| Crystal | Case | Functional | Remark | Average phonon-defect relaxation rate 1/τ at 2 THz, mass mismatch only [ns⁻¹] | Average phonon-defect relaxation rate 1/τ at 3 THz, mass mismatch only [ns⁻¹] | Average phonon-defect relaxation rate 1/τ at 4 THz, mass mismatch only [ns⁻¹] | Average phonon-defect relaxation rate 1/τ at 6 THz, mass mismatch only [ns⁻¹] | Average phonon-defect relaxation rate 1/τ at 8 THz, mass mismatch only [ns⁻¹] | Average phonon-defect relaxation rate 1/τ at 12 THz, mass mismatch only [ns⁻¹] |
|---|---|---|---|---|---|---|---|---|---|
| 4H-carborundum | $\mathrm{P_{C}}$ defect, 1×10²⁰ cm⁻³ defects of charge +1 on quasi-cubic C sites of the 4H lattice, ignoring scattering by free carriers | r2SCAN + T-matrix and Boltzmann transport | this method missed its lab check on dopants that give free carriers | 0.033 | 0.18 | 0.65 | 5.0 | 26 | 17 |